Computed values

Calculations on cubic Li7N2I in #227 with r2SCAN yield a theoretical density of 2.53 g/cm^3, a ΔE vs. competing phases of 15 meV atom⁻¹ and a cohesive energy of 2.83 eV per atom.
With r2SCAN+U, we obtain for CuMn2O4 in I41/amd a theoretical density of 5.34 g/cm^3 and a total density of states (TDOS) at EF of 0.309 per eV per atom. Measurements on CuMn2O4 (Fd-3m) find a density of 5.01 g/cm³.
Calculations on rhombohedral CrTiO3 in #148 with r2SCAN+rVV10 yield a theoretical density of 4.91 g/cm^3, a ΔE vs. competing phases of 24 meV atom⁻¹ and a cohesive energy of 6.28 eV per atom.
With r2SCAN, we obtain for Pb2TeO6 in P312 a theoretical density of 7.65 g/cm^3, a ΔE vs. competing phases of -7 meV atom⁻¹ and a cohesive energy of 3.90 eV per atom.
Calculations on tetragonal Cu2ZnTiTe4 in #121 with r2SCAN+rVV10 yield a theoretical density of 5.75 g/cm^3, a ΔE vs. competing phases of 140 meV atom⁻¹ and a cohesive energy of 3.47 eV per atom.
Calculations on monoclinic NiFeVO5 in #15 with r2SCAN yield a theoretical density of 4.31 g/cm^3, a ΔE vs. competing phases of 43 meV atom⁻¹ and a cohesive energy of 5.44 eV per atom.
Calculations on rhombohedral Fe2(NH3)2S3 in #155 with r2SCAN yield a theoretical density of 2.08 g/cm^3, a ΔE vs. competing phases of 13 meV atom⁻¹ and a cohesive energy of 3.63 eV per atom.
Calculations on FrCuF3 in C2 with r2SCAN yield a theoretical density of 6.42 g/cm^3 and a ΔE vs. competing phases of 7 meV atom⁻¹.
Calculations on orthorhombic UMn2P2 in #62 with PBE yield a theoretical density of 8.88 g/cm^3, a ΔE vs. competing phases of 127 meV atom⁻¹, a cohesive energy of 4.88 eV per atom and a total density of states (TDOS) at EF of 1.25 per eV per atom.
Calculations on orthorhombic Cl (elemental chlorine) in #64 (no spin) with PBE yield a theoretical density of 1.65 g/cm^3 and a cohesive energy of 1.48 eV per atom. Measurements on Cl (solid, Cmce) find a cohesive energy of 1.4 eV per atom (at melting point). Measurements on Cl2 (orthorhombic, Cmce) find a density of 2030 kg/m³.
Calculations on orthorhombic Sc4CoC2O in #51 with r2SCAN yield a theoretical density of 4.13 g/cm^3, a cohesive energy of 6.06 eV per atom and a total density of states (TDOS) at EF of 0.23 per eV per atom.
Calculations on orthorhombic CsThPaSe5 in #38 with r2SCAN+rVV10 yield a theoretical density of 5.97 g/cm^3 and a cohesive energy of 5.10 eV per atom.
With r2SCAN, we obtain for MoO(PO4) in P4/n a theoretical density of 4.18 g/cm^3 and a cohesive energy of 5.55 eV per atom. Experiment gives MoO(PO4) (P4/n) a density of 4.19 g/cm³ (single crystal, X-ray density, X-ray diffraction).
Calculations on cubic Cs2AgCuBr6 in #225 with r2SCAN+rVV10 yield a theoretical density of 5.21 g/cm^3, a cohesive energy of 2.88 eV per atom and a total density of states (TDOS) at EF of 0.277 per eV per atom.
With r2SCAN+U, we obtain for trigonal Ba2MgMoO6 in #164 a theoretical density of 5.49 g/cm^3.
With r2SCAN+U, we obtain for monoclinic RuVO5 in #9 a theoretical density of 5.29 g/cm^3 and a ΔE vs. competing phases of 28 meV atom⁻¹.
Calculations on hexagonal ZrZn2 in #191 with r2SCAN yield a theoretical density of 7.21 g/cm^3, a ΔE vs. competing phases of 23 meV atom⁻¹, a cohesive energy of 3.22 eV per atom and a total density of states (TDOS) at EF of 0.70 per eV per atom. In the lab, ZrZn2 (cubic, Fd-3m) shows a density of 7.16 g/cm³.
With r2SCAN, we obtain for rhombohedral LiTaS2 in #160 a theoretical density of 6.67 g/cm^3, a ΔE vs. competing phases of 17 meV atom⁻¹ and a cohesive energy of 5.29 eV per atom.
With PBE, we obtain for orthorhombic Rb2ZrS3 in #63 a theoretical density of 3.11 g/cm^3, a ΔE vs. competing phases of -140 meV atom⁻¹ and a cohesive energy of 4.33 eV per atom.
With PBEsol, we obtain for tetragonal Ti6CuZn2 in #139 a theoretical density of 5.77 g/cm^3 and a total density of states (TDOS) at EF of 0.89 per eV per atom.
With r2SCAN+rVV10, we obtain for K2MgP2 in P-421m a theoretical density of 2.20 g/cm^3, a ΔE vs. competing phases of 201 meV atom⁻¹ and a cohesive energy of 2.66 eV per atom.
With r2SCAN, we obtain for cubic BaSrTi2O6 (BST 50/50) in #225 a theoretical density of 5.60 g/cm^3 and a cohesive energy of 6.44 eV per atom.
Calculations on KMnZrF7 in Cmcm with r2SCAN+U yield a theoretical density of 3.56 g/cm^3 and a ΔE vs. competing phases of 2 meV atom⁻¹.
Calculations on Mg2Cr3MoO8 in R-3m with r2SCAN yield a theoretical density of 4.75 g/cm^3 and a cohesive energy of 5.50 eV per atom.
Calculations on monoclinic Cu4NiO5 in #12 with r2SCAN yield a theoretical density of 6.61 g/cm^3, a ΔE vs. competing phases of 97 meV atom⁻¹ and a cohesive energy of 4.19 eV per atom.
Calculations on monoclinic Li2CuF5 in #15 with r2SCAN yield a theoretical density of 3.40 g/cm^3 and a cohesive energy of 3.84 eV per atom.
Calculations on hexagonal Zr3Ni2CuGa3 in #189 with r2SCAN yield a theoretical density of 7.76 g/cm^3, a ΔE vs. competing phases of 25 meV atom⁻¹, a cohesive energy of 4.92 eV per atom and a total density of states (TDOS) at EF of 0.38 per eV per atom.
With r2SCAN, we obtain for tetragonal InSnPN4 in #82 a theoretical density of 5.50 g/cm^3, a ΔE vs. competing phases of -47 meV atom⁻¹ and a cohesive energy of 4.27 eV per atom.
With r2SCAN, we obtain for full-Heusler MnCoGa2 a theoretical density of 8.15 g/cm^3, a cohesive energy of 3.54 eV per atom and a total density of states (TDOS) at EF of 0.31 per eV per atom.
Calculations on orthorhombic CaCu2 in #74 with r2SCAN yield a theoretical density of 5.09 g/cm^3, a ΔE vs. competing phases of 21 meV atom⁻¹, a cohesive energy of 3.38 eV per atom and a total density of states (TDOS) at EF of 0.36 per eV per atom.
Calculations on hexagonal Zr5Sn3B in #193 with r2SCAN yield a theoretical density of 7.40 g/cm^3, a cohesive energy of 5.68 eV per atom and a total density of states (TDOS) at EF of 0.541 per eV per atom.
Calculations on tetragonal ZnMnFe2S4 in #121 with r2SCAN yield a theoretical density of 3.77 g/cm^3, a ΔE vs. competing phases of 47 meV atom⁻¹ and a cohesive energy of 3.98 eV per atom.